Relaxed structures from a DFT study of interstitial Si at the C core of the Frank partial of vacancy type in SiC (P63mc)

They can include metastable forms and reference structures, such as a clean host or a free molecule. Learned potentials proposed many of the starting structures, and made any amorphous part.

The defect in the dipole's cell (C360Si361, charge +1, net moment 1 μB), relaxed in r2SCAN:
721
Lattice="15.9459 -19.0004 0.0069 16.0182 19.0004 0.1043 0 0 12.3107" pbc="T T T"
C 15.934 -9.074 0.035
C 21.25 -8.992 0.05
Si 14.177 -8.369 0.03
Si 19.471 -8.432 0.049
Si 10.669 -5.599 0.022
Si 7.158 -2.673 0.033
Si 7.11 5.759 0.049
C 14.197 -6.491 0.055
C 19.481 -6.545 0.071
Si 15.984 -5.932 0.069
Si 21.235 -5.864 0.073
C 16.036 -4.061 0.101
C 21.255 -3.999 0.092
C 10.726 -3.743 0.056
Si 17.802 -3.439 0.106
Si 12.567 -3.346 0.096
C 17.887 -1.566 0.143
Si 16.151 -0.938 0.148
Si 21.365 -0.914 0.147
C 9.011 2.964 0.052
C 14.3 3.41 0.139
C 19.496 3.42 0.148
Si 10.766 3.797 0.111
Si 21.251 3.988 0.144
Si 16.041 4.057 0.137
C 10.699 5.634 0.09
C 21.276 5.848 0.108
C 16.013 5.93 0.113
Si 12.469 6.391 0.101
Si 17.774 6.569 0.112
C 7.124 7.662 0.053
C 12.47 8.263 0.087
C 17.767 8.459 0.093
Si 10.66 8.689 0.075
Si 15.992 9.078 0.089
C 12.745 -1.519 0.151
Si 11.056 -0.873 0.19
C 11.137 0.929 0.208
C 16.141 0.928 0.177
Si 9.372 1.202 0.166
Si 19.547 1.55 0.212
Si 14.411 1.55 0.18
C 7.274 -0.788 0.288
C 21.282 0.915 0.298
C 25.259 0.46 1.348
C 4.33 -0.392 1.428
Si 6.094 0.176 1.438
Si 0.762 0.322 1.447
C 16.77 -16.755 1.483
C 18.61 -14.199 1.525
C 13.229 -14.039 1.509
Si 15.026 -13.488 1.52
Si 20.396 -13.51 1.546
C 15.039 -11.571 1.548
C 9.729 -11.103 1.529
Si 13.284 -10.826 1.544
C 7.942 -8.399 1.522
C 6.15 -5.707 1.508
Si 7.967 -5.295 1.534
C 8.011 -3.415 1.548
C 2.587 -2.927 1.475
Si 4.397 -2.355 1.472
Si 24.232 -1.104 1.539
Si 27.181 0.531 1.486
C 6.307 2.262 1.487
Si 2.646 2.88 1.485
C 20.397 -11.584 1.57
Si 18.603 -10.993 1.562
C 18.596 -9.095 1.581
C 13.266 -8.934 1.562
C 23.922 -8.744 1.596
Si 16.828 -8.457 1.58
Si 22.116 -8.302 1.593
Si 11.515 -8.158 1.552
C 16.845 -6.568 1.604
C 22.117 -6.436 1.608
C 11.522 -6.276 1.571
Si 18.611 -5.937 1.613
Si 13.342 -5.839 1.598
Si 23.864 -5.709 1.599
C 18.651 -4.065 1.639
C 13.403 -3.988 1.638
C 23.845 -3.89 1.597
Si 15.191 -3.421 1.645
Si 20.401 -3.404 1.639
Si 9.868 -3.129 1.619
Si 25.497 -2.977 1.593
C 29.102 -2.936 1.573
C 30.877 -0.309 1.551
C 27.362 2.52 1.57
Si 29.181 3.026 1.585
Si 8.03 3.301 1.605
Si 23.877 3.798 1.58
C 8.02 5.216 1.597
C 23.932 5.644 1.595
C 13.374 5.846 1.646
Si 25.753 6 1.61
Si 9.775 6.108 1.625
Si 15.13 6.538 1.648
Si 20.416 6.504 1.645
C 9.793 7.987 1.615
Si 7.978 8.381 1.595
C 15.123 8.423 1.631
C 20.416 8.385 1.63
Si 23.992 8.713 1.622
Si 13.331 8.946 1.624
Si 18.652 9.067 1.63
C 13.317 10.843 1.607
C 18.633 10.963 1.616
Si 11.508 11.301 1.599
Si 22.192 11.39 1.622
Si 16.849 11.624 1.611
C 11.492 13.214 1.589
C 16.823 13.543 1.595
Si 13.211 14.086 1.585
Si 18.613 14.149 1.597
Si 14.959 16.751 1.568
C 15.293 -1.556 1.687
C 20.499 -1.544 1.679
C 10.094 -1.337 1.714
Si 13.569 -0.922 1.705
Si 18.743 -0.938 1.686
Si 8.523 -0.368 1.711
C 13.578 0.925 1.729
C 18.706 0.926 1.741
Si 16.972 1.561 1.715
C 11.679 3.334 1.672
C 16.901 3.437 1.68
C 22.094 3.358 1.687
Si 13.42 3.997 1.672
Si 18.647 4.054 1.682
C 18.642 5.929 1.655
Si 11.847 1.523 1.759
Si 22.173 1.513 1.875
Si 24.479 1.274 2.834
C 6.999 -0.628 2.858
C 14.032 -16.693 3.016
Si 15.86 -16.098 3.027
Si 5.281 -4.996 3.039
C 5.285 -3.068 3.02
Si 7.103 -2.597 3.02
C 1.662 -0.334 2.996
C 28.053 -0.272 3.049
Si 3.474 0.295 2.987
C 3.558 2.231 3.02
Si 5.376 2.915 3.035
C 15.907 -14.173 3.055
Si 17.703 -13.553 3.067
Si 12.379 -13.3 3.053
C 17.713 -11.635 3.094
C 12.382 -11.388 3.079
Si 15.938 -10.969 3.091
Si 21.26 -10.879 3.116
Si 10.637 -10.578 3.072
C 15.934 -9.075 3.112
C 21.251 -8.994 3.127
C 10.602 -8.688 3.087
Si 14.178 -8.37 3.108
Si 19.471 -8.432 3.126
Si 24.796 -8.038 3.137
Si 8.847 -7.878 3.069
C 14.198 -6.492 3.133
C 19.482 -6.546 3.148
C 24.798 -6.168 3.137
C 8.837 -5.989 3.071
Si 15.985 -5.932 3.147
Si 10.668 -5.609 3.125
Si 26.518 -5.268 3.135
Si 22.994 -3.316 3.135
C 26.491 -3.34 3.13
Si 28.151 -2.335 3.107
C 23.161 -1.42 3.109
Si 29.946 0.354 3.088
C 24.697 3.092 3.098
Si 26.541 3.323 3.119
C 5.372 4.874 3.076
C 26.599 5.245 3.145
Si 7.108 5.752 3.127
Si 23.074 6.325 3.147
C 7.123 7.657 3.13
C 10.661 10.565 3.138
Si 14.17 11.551 3.144
C 14.138 13.49 3.129
C 19.501 13.479 3.14
Si 15.914 14.179 3.13
C 15.881 16.109 3.114
Si 17.694 16.737 3.115
Si 21.236 -5.864 3.15
C 16.036 -4.061 3.178
C 21.256 -3.999 3.169
C 10.721 -3.753 3.178
Si 17.801 -3.439 3.183
Si 12.556 -3.348 3.184
C 17.884 -1.566 3.219
C 12.693 -1.516 3.246
Si 16.147 -0.937 3.225
Si 21.367 -0.914 3.223
C 8.984 2.906 3.18
C 14.3 3.41 3.214
C 19.497 3.42 3.225
Si 10.739 3.77 3.2
Si 21.252 3.988 3.222
Si 16.04 4.057 3.214
C 10.688 5.618 3.172
C 21.276 5.848 3.187
C 16.012 5.929 3.191
Si 12.461 6.383 3.18
Si 17.773 6.568 3.19
C 23.075 8.198 3.16
C 12.467 8.258 3.165
C 17.767 8.459 3.173
Si 10.658 8.686 3.153
Si 21.318 8.944 3.168
Si 15.991 9.075 3.169
C 21.295 10.832 3.163
C 15.969 10.976 3.153
Si 19.524 11.566 3.155
Si 10.976 -0.888 3.274
C 11.006 0.906 3.294
C 16.136 0.929 3.251
Si 14.404 1.55 3.254
Si 19.55 1.55 3.288
C 21.284 0.915 3.375
Si 9.194 1.094 3.49
Si 6.26 0.213 4.39
C 25.259 0.46 4.426
Si 4.418 -2.328 4.545
C 4.428 -0.369 4.489
Si 0.751 0.322 4.536
C 16.765 -16.754 4.564
C 18.607 -14.196 4.603
C 13.228 -14.039 4.587
Si 15.025 -13.488 4.598
Si 20.393 -13.507 4.62
C 15.039 -11.571 4.625
C 20.396 -11.581 4.646
C 9.729 -11.103 4.608
Si 18.601 -10.992 4.639
Si 13.284 -10.826 4.622
C 13.267 -8.935 4.641
C 7.94 -8.401 4.604
Si 11.517 -8.16 4.633
C 6.156 -5.692 4.583
Si 7.965 -5.253 4.585
C 7.984 -3.342 4.558
C 2.6 -2.914 4.553
Si 24.232 -1.104 4.616
C 30.87 -0.309 4.636
Si 27.181 0.53 4.565
C 6.326 2.285 4.56
C 27.361 2.519 4.649
Si 2.642 2.883 4.564
Si 14.955 16.751 4.65
C 18.596 -9.094 4.659
C 23.922 -8.744 4.673
Si 16.828 -8.457 4.657
Si 22.116 -8.301 4.67
C 16.846 -6.568 4.682
C 22.117 -6.435 4.686
C 11.528 -6.282 4.658
Si 18.612 -5.937 4.689
Si 13.345 -5.839 4.676
Si 23.864 -5.709 4.677
C 18.652 -4.065 4.715
C 13.406 -3.988 4.716
C 23.845 -3.89 4.674
Si 15.191 -3.421 4.722
Si 20.402 -3.404 4.716
Si 9.812 -3.03 4.699
Si 25.498 -2.977 4.671
C 29.1 -2.936 4.653
Si 29.18 3.026 4.664
Si 8.018 3.329 4.697
C 11.68 3.318 4.74
Si 23.878 3.798 4.658
Si 13.418 3.992 4.745
C 8.018 5.23 4.681
C 23.932 5.644 4.674
C 13.372 5.841 4.723
C 18.643 5.929 4.733
Si 25.752 6 4.689
Si 9.773 6.108 4.705
Si 15.128 6.537 4.726
Si 20.417 6.504 4.724
C 9.794 7.987 4.693
Si 7.978 8.381 4.672
C 15.122 8.421 4.71
C 20.416 8.385 4.711
Si 23.991 8.712 4.703
Si 13.329 8.944 4.702
Si 18.653 9.07 4.711
C 13.316 10.841 4.685
C 18.635 10.967 4.699
Si 11.508 11.3 4.677
Si 22.196 11.398 4.7
Si 16.851 11.627 4.69
C 11.492 13.213 4.668
C 16.828 13.548 4.674
Si 13.21 14.086 4.664
Si 18.621 14.159 4.675
C 15.287 -1.555 4.759
C 20.501 -1.545 4.755
C 9.941 -1.186 4.85
Si 13.561 -0.921 4.775
Si 18.745 -0.938 4.76
C 13.567 0.924 4.79
C 18.709 0.927 4.815
Si 11.826 1.503 4.823
Si 16.976 1.562 4.786
C 16.903 3.438 4.755
C 22.094 3.358 4.765
Si 18.648 4.054 4.759
Si 22.174 1.514 4.953
C 8.762 -0.087 5.115
C 7.287 -0.546 5.714
Si 24.479 1.274 5.911
Si 7.174 -2.512 6.042
Si 3.526 0.307 6.041
C 14.031 -16.692 6.095
Si 15.859 -16.095 6.106
C 15.905 -14.171 6.133
Si 17.701 -13.55 6.144
Si 12.378 -13.299 6.131
Si 8.846 -7.859 6.141
C 8.834 -5.957 6.133
Si 5.307 -4.956 6.114
C 5.338 -3.005 6.087
C 1.692 -0.325 6.066
C 28.052 -0.271 6.129
C 3.569 2.243 6.093
Si 5.383 2.93 6.101
C 5.37 4.887 6.15
C 17.712 -11.633 6.172
C 12.381 -11.386 6.157
Si 15.937 -10.968 6.169
Si 21.257 -10.872 6.191
Si 10.635 -10.575 6.15
C 15.934 -9.074 6.19
C 21.249 -8.989 6.203
C 10.598 -8.683 6.164
Si 14.178 -8.369 6.186
Si 19.47 -8.43 6.203
Si 24.796 -8.036 6.214
C 14.2 -6.491 6.211
C 19.481 -6.544 6.225
C 24.798 -6.168 6.215
Si 15.986 -5.932 6.223
Si 21.236 -5.864 6.227
Si 10.664 -5.579 6.19
Si 26.518 -5.267 6.213
C 21.256 -3.999 6.246
C 10.711 -3.71 6.233
Si 22.994 -3.316 6.212
C 26.491 -3.339 6.208
Si 28.152 -2.334 6.187
C 23.161 -1.42 6.186
Si 29.945 0.355 6.169
C 8.992 2.873 6.245
C 24.696 3.092 6.176
Si 26.541 3.324 6.197
C 26.599 5.245 6.223
C 10.689 5.61 6.247
Si 7.105 5.765 6.205
Si 23.074 6.326 6.226
C 7.121 7.666 6.208
C 23.075 8.199 6.24
C 12.467 8.256 6.243
Si 10.659 8.688 6.23
Si 21.319 8.95 6.247
Si 15.991 9.078 6.246
C 10.661 10.566 6.216
C 21.3 10.841 6.241
C 15.971 10.98 6.231
Si 14.171 11.553 6.222
Si 19.534 11.581 6.233
C 14.141 13.493 6.206
C 19.522 13.503 6.217
Si 15.92 14.185 6.208
C 15.891 16.115 6.192
Si 17.709 16.747 6.192
C 16.039 -4.062 6.253
Si 17.803 -3.439 6.259
Si 12.556 -3.341 6.254
C 17.889 -1.566 6.292
C 12.703 -1.513 6.317
Si 16.153 -0.937 6.294
Si 21.367 -0.914 6.3
C 16.143 0.929 6.317
Si 14.413 1.552 6.315
C 14.304 3.411 6.285
C 19.497 3.42 6.302
Si 10.743 3.756 6.272
Si 21.252 3.988 6.299
Si 16.043 4.058 6.288
C 21.277 5.848 6.265
C 16.014 5.93 6.268
Si 12.462 6.381 6.257
Si 17.774 6.57 6.268
C 17.767 8.461 6.252
Si 10.996 -0.871 6.355
C 11.059 0.921 6.392
Si 19.551 1.55 6.365
C 21.284 0.915 6.452
Si 9.244 1.039 6.512
Si 6.346 0.262 7.364
C 4.49 -0.346 7.537
C 25.257 0.461 7.504
C 16.771 -16.75 7.64
C 8.004 -3.312 7.622
C 2.625 -2.898 7.627
Si 4.453 -2.301 7.612
Si 0.774 0.327 7.608
Si 27.18 0.531 7.643
C 6.342 2.32 7.625
Si 2.646 2.889 7.634
C 18.607 -14.191 7.678
C 13.228 -14.038 7.665
Si 15.025 -13.486 7.676
Si 20.388 -13.49 7.689
C 15.038 -11.569 7.703
C 20.392 -11.57 7.72
C 9.728 -11.102 7.686
Si 18.599 -10.987 7.716
Si 13.282 -10.823 7.699
C 18.594 -9.091 7.736
C 13.264 -8.931 7.718
Si 16.827 -8.455 7.735
C 7.943 -8.387 7.679
Si 22.115 -8.299 7.748
Si 11.513 -8.15 7.707
C 11.521 -6.266 7.727
C 6.165 -5.673 7.659
Si 7.971 -5.225 7.656
Si 25.497 -2.977 7.749
C 29.105 -2.933 7.731
Si 24.231 -1.104 7.694
C 30.883 -0.305 7.712
C 27.361 2.52 7.727
Si 29.18 3.027 7.742
Si 23.877 3.798 7.736
Si 7.979 8.387 7.747
C 11.493 13.215 7.745
Si 13.213 14.089 7.741
Si 14.964 16.755 7.727
C 23.922 -8.74 7.75
C 16.846 -6.567 7.759
C 22.116 -6.434 7.764
Si 18.612 -5.936 7.767
Si 13.343 -5.836 7.751
Si 23.864 -5.709 7.755
C 18.652 -4.064 7.792
C 13.406 -3.986 7.787
C 23.844 -3.889 7.753
Si 15.194 -3.421 7.796
Si 20.402 -3.404 7.793
Si 9.827 -3.01 7.776
C 15.305 -1.557 7.83
C 20.501 -1.545 7.832
Si 13.588 -0.916 7.841
Si 18.746 -0.938 7.837
Si 8.038 3.336 7.751
C 11.699 3.333 7.814
C 16.903 3.438 7.832
C 22.093 3.358 7.843
Si 13.43 4 7.82
Si 18.648 4.054 7.836
C 8.023 5.236 7.751
C 23.932 5.644 7.752
C 13.379 5.848 7.799
C 18.643 5.93 7.81
Si 25.752 6.001 7.766
Si 9.778 6.11 7.777
Si 15.133 6.54 7.803
Si 20.417 6.506 7.801
C 9.794 7.989 7.769
C 15.124 8.425 7.787
C 20.416 8.388 7.787
Si 23.993 8.72 7.779
Si 13.33 8.946 7.779
Si 18.655 9.076 7.787
C 13.317 10.843 7.762
C 18.639 10.976 7.774
Si 11.509 11.302 7.754
Si 22.201 11.413 7.776
Si 16.856 11.633 7.766
C 16.839 13.557 7.75
Si 18.635 14.174 7.751
C 9.974 -1.172 7.928
C 13.615 0.927 7.858
C 18.709 0.926 7.891
Si 11.893 1.523 7.879
Si 16.976 1.562 7.86
Si 22.172 1.513 8.032
C 8.788 -0.068 8.149
C 7.329 -0.538 8.682
Si 24.478 1.275 8.99
Si 7.187 -2.485 9.111
C 1.72 -0.319 9.139
Si 3.564 0.32 9.104
C 14.034 -16.691 9.172
Si 15.862 -16.094 9.182
C 15.908 -14.17 9.211
Si 17.704 -13.549 9.222
Si 12.378 -13.298 9.208
C 17.714 -11.632 9.25
C 12.381 -11.384 9.234
Si 15.938 -10.967 9.247
Si 10.634 -10.572 9.226
C 10.597 -8.68 9.239
Si 8.846 -7.849 9.218
C 8.833 -5.941 9.212
Si 5.316 -4.944 9.191
C 5.356 -2.988 9.163
C 28.053 -0.27 9.204
Si 29.949 0.357 9.243
C 3.579 2.255 9.164
Si 5.374 2.984 9.151
C 5.366 4.916 9.214
Si 21.256 -10.872 9.269
C 15.934 -9.073 9.267
C 21.248 -8.988 9.282
Si 14.178 -8.368 9.262
Si 19.469 -8.429 9.281
Si 24.796 -8.035 9.292
C 14.199 -6.49 9.286
C 19.48 -6.544 9.304
C 24.798 -6.167 9.293
Si 15.985 -5.931 9.301
Si 21.235 -5.863 9.306
Si 10.665 -5.571 9.266
Si 26.518 -5.267 9.29
C 16.039 -4.062 9.33
C 21.255 -3.998 9.325
C 10.715 -3.701 9.311
Si 17.804 -3.439 9.337
Si 12.565 -3.34 9.33
Si 22.993 -3.315 9.291
C 26.491 -3.338 9.285
Si 28.153 -2.333 9.263
C 23.16 -1.42 9.265
C 9.015 2.904 9.306
C 24.696 3.092 9.254
Si 26.54 3.324 9.275
Si 10.764 3.773 9.343
C 26.599 5.246 9.3
C 10.696 5.621 9.323
Si 7.106 5.779 9.272
C 21.277 5.849 9.342
C 16.015 5.931 9.345
Si 23.074 6.327 9.302
Si 12.468 6.386 9.333
Si 17.775 6.57 9.344
C 7.121 7.674 9.281
C 23.075 8.202 9.314
C 12.469 8.26 9.32
C 17.768 8.462 9.326
Si 10.66 8.69 9.306
Si 21.32 8.953 9.322
Si 15.993 9.08 9.323
C 10.661 10.568 9.293
C 21.302 10.846 9.315
C 15.972 10.983 9.307
Si 14.173 11.555 9.298
Si 19.537 11.586 9.31
C 14.145 13.496 9.283
C 19.53 13.511 9.295
Si 15.926 14.19 9.284
C 15.903 16.12 9.269
Si 17.728 16.754 9.267
C 17.892 -1.567 9.371
C 12.748 -1.516 9.381
Si 11.062 -0.861 9.408
Si 16.158 -0.938 9.373
Si 21.365 -0.914 9.379
C 11.148 0.933 9.427
C 16.153 0.928 9.399
Si 19.547 1.55 9.444
Si 14.427 1.553 9.395
C 14.307 3.412 9.365
C 19.495 3.42 9.381
Si 21.251 3.988 9.377
Si 16.045 4.059 9.367
C 21.281 0.915 9.531
Si 9.365 1.102 9.478
Si 6.309 0.457 10.322
C 4.532 -0.327 10.631
C 25.258 0.461 10.582
C 16.774 -16.75 10.715
C 13.229 -14.038 10.742
C 6.165 -5.674 10.738
Si 7.972 -5.219 10.743
C 7.995 -3.281 10.74
C 2.638 -2.891 10.708
Si 4.48 -2.304 10.698
Si 0.772 0.327 10.677
Si 27.181 0.531 10.719
C 6.324 2.403 10.673
Si 2.651 2.887 10.713
C 18.612 -14.194 10.757
Si 15.026 -13.487 10.754
Si 20.396 -13.502 10.776
C 15.039 -11.57 10.781
C 20.397 -11.579 10.803
C 9.729 -11.101 10.762
Si 18.602 -10.99 10.795
Si 13.283 -10.824 10.777
C 18.596 -9.093 10.814
C 13.266 -8.933 10.795
C 23.922 -8.741 10.829
Si 16.828 -8.456 10.813
C 7.943 -8.39 10.753
Si 22.115 -8.3 10.826
Si 11.515 -8.156 10.781
C 16.845 -6.567 10.837
C 22.116 -6.434 10.842
C 11.525 -6.277 10.796
Si 18.611 -5.936 10.846
Si 13.345 -5.838 10.827
Si 23.864 -5.709 10.832
C 23.844 -3.889 10.83
Si 25.497 -2.977 10.826
C 29.105 -2.933 10.806
Si 24.231 -1.103 10.772
C 30.883 -0.305 10.783
C 27.362 2.52 10.804
Si 29.181 3.027 10.818
Si 8.041 3.372 10.803
Si 23.877 3.799 10.813
C 8.022 5.255 10.818
C 23.932 5.645 10.828
Si 25.752 6.001 10.843
C 9.795 7.994 10.845
Si 7.978 8.385 10.827
C 13.318 10.844 10.839
C 18.637 10.971 10.847
Si 11.509 11.302 10.831
Si 16.856 11.633 10.843
C 11.493 13.215 10.822
C 16.839 13.559 10.827
Si 13.212 14.089 10.817
Si 18.637 14.174 10.829
Si 14.964 16.755 10.8
C 18.65 -4.064 10.871
C 13.409 -3.988 10.864
Si 15.197 -3.422 10.874
Si 20.401 -3.404 10.872
Si 9.833 -2.996 10.855
C 15.311 -1.559 10.911
C 20.5 -1.545 10.912
Si 13.596 -0.919 10.923
Si 18.743 -0.939 10.918
C 13.623 0.925 10.943
Si 16.973 1.561 10.946
C 11.699 3.335 10.898
C 16.901 3.437 10.913
C 22.093 3.358 10.92
Si 13.433 4.001 10.901
Si 18.647 4.054 10.915
C 13.38 5.849 10.878
C 18.643 5.929 10.887
Si 9.78 6.12 10.852
Si 15.134 6.541 10.88
Si 20.416 6.505 10.878
C 15.124 8.425 10.863
C 20.416 8.387 10.862
Si 23.993 8.719 10.854
Si 13.332 8.948 10.856
Si 18.654 9.073 10.862
Si 22.202 11.41 10.853
C 10.066 -1.154 10.97
C 8.983 0.02 10.994
C 18.706 0.926 10.973
Si 11.908 1.525 10.958
Si 22.171 1.513 11.109
C 7.614 -0.215 11.35
Si 24.478 1.274 12.067
C 14.034 -16.692 12.248
C 1.694 -0.326 12.205
Si 3.525 0.313 12.186
C 3.573 2.241 12.247
Si 15.863 -16.096 12.259
C 15.908 -14.172 12.288
Si 17.705 -13.552 12.3
Si 12.378 -13.299 12.286
C 17.714 -11.635 12.328
C 12.382 -11.386 12.312
Si 15.939 -10.969 12.325
Si 10.635 -10.574 12.304
C 10.6 -8.683 12.316
Si 8.845 -7.862 12.294
C 8.832 -5.961 12.292
Si 5.288 -4.988 12.274
C 5.315 -3.054 12.263
Si 28.153 -2.334 12.339
C 23.16 -1.42 12.343
C 28.054 -0.271 12.281
Si 29.949 0.355 12.318
Si 5.382 2.925 12.262
C 24.696 3.092 12.331
C 5.376 4.881 12.309
C 15.893 16.115 12.343
Si 17.712 16.746 12.34
Si 21.26 -10.877 12.35
Si 24.796 -8.037 12.37
C 24.798 -6.168 12.37
Si 26.518 -5.267 12.368
Si 22.993 -3.316 12.368
C 26.491 -3.339 12.362
Si 26.541 3.324 12.352
C 26.599 5.245 12.377
Si 23.074 6.326 12.379
C 23.075 8.2 12.39
Si 21.319 8.947 12.397
C 10.661 10.567 12.371
C 21.298 10.837 12.389
C 15.971 10.979 12.382
Si 14.171 11.553 12.376
Si 19.527 11.57 12.387
C 14.141 13.493 12.359
C 19.509 13.486 12.374
Si 15.92 14.184 12.361
